Calculated properties

A neutral Sb self-interstitial (Sb_{i}) in In2Ti5Sb (No. 139) (relative to the pure elements, supercell of 32 atoms) was studied in GAM (remark: doubtful: it includes the strain energy of another functional's geometry), where its formation enthalpy equals 4.96 eV.
Mg6SeS5 (No. 6) was studied in HSE06, where its formation energy from the elements equals -1.53 eV/atom.
VWMoPd (I4mm) was studied in HSE06, where its V2MoPd–W2MoPd mixing energy (P4/nmm endmembers as reference) equals 12.14 meV per atom.
SnPbSe2 (001) (No. 65) (15.1 Å slab) was studied in HISS, where its theoretical Eg^dir equals 0.778 eV.
Within r²SCAN+rVV10, the (11-20) surface of BaPtTeO6 (P312) (5.3 Å film) (remark: doubtful: the cells may differ in a second way, such as a distortion that only some of them made, so their differences needn't come from the stated change) is found to have an electron affinity χ of 6.03 eV.
Within PBEsol, TiAgScS4 (No. 74) is found to have a volume of 19.9 Å^3/atom.
Within PBEsol, neutral antisite Ir on the Sn sublattice (Ir_{Sn}) in SnIrSr5N2 (No. 123) (cell size N_atoms = 36) (remark: not the ground state) is found to have a DOS near EF (about ±0.4 eV) of 0.661 states/eV per atom, a spin polarisation of the electronic states near the Fermi level of -0.39 %, a net μ_spin per cell of 6.338 μB and a largest on-site spin moment of 0.555 μB.
Within WC, CrTiHf2N4 (100) (No. 119) (8.8 Å slab) is found to have a magnetization M of 0.39 Bohr magnetons per atom.
PtErSb (110) (No. 216) (4.6 Å slab) was studied in PBEsol, where its DOS near EF (about ±0.2 eV) equals 2.839 states/eV per atom, its spin polarisation of the electronic states near the Fermi level equals -81.27 % and its largest on-site spin moment equals 2.487 μB.
Within r2SCAN, Ti2ZrHf6 (10-10) (No. 191) (16.8 Å slab) is found to have a surface formation energy of 2.20 J m-2.
Cu2NiRh (11-20) (No. 166) (6.4 Å slab) was studied in PBEsol, where its magnetization M equals 0.16 Bohr magnetons per atom.
A neutral missing Nb atom (V_{Nb}) in ZnNb3 (No. 223) (cell size N_atoms = 32) was studied in PBEsol, where its DOS near EF (about ±0.4 eV) equals 1.138 states/eV per atom.
Br substituting for F in KF (Pm-3m) (1 in 16) was studied in HSE06, where its a-axis lattice constant equals 3.303 Å, its mean dopant–neighbour distance over the 8 closest atoms equals 3.080 Å and its atomic volume change ΔΩ/Ω0 equals 7.306 %.
Ca substituting for La in La2Rh3AuSb4 (C222) (1 in 6) was studied in WC (remark: doubtful: it includes the strain energy of another functional's geometry), where its substitution energy equals 1.01 eV.
Ti substituting for Ga in β-GaSe (P63/mmc) (1 in 16) was studied in r²SCAN+D3(BJ), where its a-axis lattice constant equals 3.767 Å, its c equals 16.11 Å, its mean dopant–neighbour distance over the 4 closest atoms equals 2.487 Å and its atomic volume change ΔΩ/Ω0 equals 0.599 %.
Neutral antisite Cu on the In sublattice (Cu_{In}) in InCuPd2 (No. 139) (relative to the pure elements, supercell of 32 atoms) was studied in PET-OMat-S (machine-learned potential), where its formation enthalpy equals 1.09 eV.
Ti2FeSi2 (100) (No. 127) (12.0 Å slab) was studied in rev-vdW-DF2 (remark: doubtful), where its workfunction equals 4.31 eV.
Cu at the Pt position (Cu_{Pt}) (site 2 of 4) in SnPt9Zr2 (No. 123) (site fraction 1/18) was studied in HSE06, where its DOS near EF (about ±0.4 eV) equals 0.168 states/eV per atom.
The (100) surface of Rb2MgCl2Br2 (I4/mmm) (12.5 Å film) was studied in HSE06, where its theoretical energy gap equals 4.89 eV.
Sn2AgLa2 (No. 127) was studied in HSE06 (remark: doubtful: it includes the strain energy of another functional's geometry), where its formation energy from the elements equals -0.72 eV/atom.
Within r2SCAN, a neutral missing Zn atom (V_{Zn}) in ZnAgRbS2 (No. 67) (relative to the pure elements, supercell of 40 atoms) is found to have a formation enthalpy of 3.76 eV.
Sc2AgLiSe4 (No. 82) was studied in BEEF-vdW, where its formation energy from the elements equals -1.24 eV/atom.
Pd3Mn2 (101) (No. 139) (9.0 Å slab) was studied in BLYP (remark: not the ground state; doubtful: it includes the strain energy of another functional's geometry), where its surface formation energy equals 1.24 J m-2.
Within SOGGA, P at the S position (P_{S}) in Nb4TaSe2S2 (No. 12) (site fraction 1/6) is found to have a DOS near EF (about ±0.4 eV) of 0.492 states/eV per atom.
Within PBEsol, a neutral Mn-on-Ga antisite in TaMnGa2 (P4/mmm) (32-atom cell) is found to have a DOS near EF (about ±0.4 eV) of 0.570 states/eV per atom, a spin polarisation of the electronic states near the Fermi level of -2.26 % and a largest on-site spin moment of 2.862 μB.
Nb7Ti (100) (No. 139) (9.2 Å slab) was studied in r²SCAN+SOC, where its DOS near EF (about ±0.2 eV) equals 1.423 states/eV per atom.
A neutral Ir vacancy (site 2 of 2) in TaWIr6 (P4/mmm) (32-atom cell, from the pure elements) was studied in r²SCAN+SOC (remark: doubtful: it includes the strain energy of another functional's geometry), where its formation enthalpy equals 2.75 eV.
A neutral missing Pd atom (V_{Pd}) in AgPdCa4 (No. 123) (relative to the pure elements, supercell of 24 atoms) was studied in LDA, where its formation enthalpy equals 2.01 eV.
Within vdW-DF-cx, Sn at the Li position (Sn_{Li}) in ferroelectric NbLiO3 (site fraction 1/8) (remark: doubtful: it includes the strain energy of another functional's geometry) is found to have a substitution energy of 3.80 eV.
Within SevenNet-l3i5 (machine-learned potential), Ru2TaTi3 (110) (No. 123) (6.5 Å slab) is found to have a surface formation energy of 1.87 J m-2.
IrFe3Sc2 (No. 194) was studied in r2SCAN (remark: doubtful), where its DOS near EF (about ±0.4 eV) equals 0.867 states/eV per atom and its largest on-site spin moment equals 2.560 μB.
Br at the F position (Br_{F}) (2-fold site) in Ag3FeF7 (No. 65) (doped with 7.14% bromine) was studied in HSE12s (remark: not the ground state), where its net μ_spin per cell equals 8 μB and its largest on-site spin moment equals 4.284 μB.